Calculated properties

potassium hexafluoroarsenate (KAsF$_6$) (R-3m) | HSE06 | theoretical band gap 8.09 eV
MgZnGa4O8 (C2/m), neutral O interstitial, 28-atom cell, from the pure elements | r2SCAN | formation energy 2.59 eV
rock-salt SnAs (Fm-3m), (110) surface, 4.0 Å film | r2SCAN+rVV10 | work function 5.11 eV
TaMn$_2$B$_4$ (010) (Immm), 7.8 Å thick film | HSE06 (remark: doubtful: it includes the strain energy of another functional's geometry) | surface energy 3.41 J/m2